Compound  Space group  Functional  Result
orthorhombic ZrU2S5  #62  r2SCAN  site-projected magnetic moment of U 2.57 μ_B; site-projected magnetic moment of Zr 0.08 μ_B
tetragonal NiLaSrO4  #107  r2SCAN+U  site-projected magnetic moment of Ni 1.19 μ_B
EuBiW2O9  Pnma  r2SCAN  site-projected magnetic moment of Eu 5.93 μ_B
Ag2FeF6  P42/mnm  r2SCAN+U  site-projected magnetic moment of Ag -0.29 μ_B; site-projected magnetic moment of Fe 4.00 μ_B
monoclinic Ti3Y2Ge4  #14  r2SCAN  site-projected magnetic moment of Y 0.08 μ_B
triclinic FeLa4Si  #2  r2SCAN  site-projected magnetic moment of Fe 2.34 μ_B
Ti2NbZn  I4/mmm  r2SCAN  site-projected magnetic moment of Ti 0.32 μ_B; site-projected magnetic moment of Nb -0.13 μ_B
monoclinic TaTiO4  #7  r2SCAN+U  site-projected magnetic moment of Ti 0.69 μ_B
monoclinic CoCuAg2F6  #14  r2SCAN+U  site-projected magnetic moment of Cu -0.75 μ_B; site-projected magnetic moment of Co 2.60 μ_B
tetragonal Zn2Pd3Ti  #123  r2SCAN  site-projected magnetic moment of Ti 0.62 μ_B
monoclinic Pt2Ni6Ge  #12  r2SCAN  site-projected magnetic moment of Pt 0.26 μ_B
scheelite-type europium(II) molybdate  -  r2SCAN  site-projected magnetic moment of Eu 6.57 μ_B; site-projected magnetic moment of Mo 0.13 μ_B
tetragonal Ni9EuSi2  #141  r2SCAN  site-projected magnetic moment of Eu 6.58 μ_B
monoclinic RhNi4Mo  #12  r2SCAN  site-projected magnetic moment of Mo 0.07 μ_B; site-projected magnetic moment of Rh 0.42 μ_B
monoclinic NiSr3TlO6  #15  r2SCAN+U  site-projected magnetic moment of Ni 1.00 μ_B
tetragonal Mg2CeH7  #92  r2SCAN  site-projected magnetic moment of Ce 0.92 μ_B
rhombohedral IrK6F12  #148  r2SCAN  site-projected magnetic moment of Ir 0.95 μ_B
monoclinic RuH2Cl6  #15  r2SCAN+rVV10  site-projected magnetic moment of Ru 1.17 μ_B
rhombohedral Al3Pd4Mn  #166  r2SCAN  site-projected magnetic moment of Mn 4.12 μ_B
tetragonal GaMnMo2N  #123  r2SCAN  site-projected magnetic moment of Mo -0.30 μ_B; site-projected magnetic moment of Mn 2.72 μ_B; site-projected magnetic moment of N -0.03 μ_B
monoclinic EuCa2I6  #12  r2SCAN+rVV10  site-projected magnetic moment of Eu 6.93 μ_B
monoclinic TaInCoSe3  #11  r2SCAN  site-projected magnetic moment of Co 1.50 μ_B; site-projected magnetic moment of Ta -0.24 μ_B
Cu3Au-type InNi3  -  r2SCAN  site-projected magnetic moment of Ni 0.36 μ_B
cubic ReZnRa2O6  #225  r2SCAN  site-projected magnetic moment of Re 0.48 μ_B